Simulation summary

| formula | case | functional | lowest optical phonon at the zone centre (negative if imaginary) [cm⁻¹] |
|---|---|---|---|
| sinoite (Si<sub>2</sub>N<sub>2</sub>O) | +2% isotropic strain within the (001) plane | MACE-MPA-0 (machine-learned potential) | 174.0 |